Simulation summary

Compound, Symmetry, Theory, Theoretical widest band gap in the vicinity of the Fermi level [eV], Theoretical energy gap between occupied and unoccupied states [eV]
Hg3Zn3S4Se2, #8, DFT-HSE06, 1.263, 1.263